{"formula": "Ga3InAs4 at +2% strain", "xc": "golden rule with model ε(q) on k·p from HSE with spin-orbit coupling, exact exchange interpolated by composition", "log10 of the phononless electron Auger coefficient [cm⁶/s]": -29.94}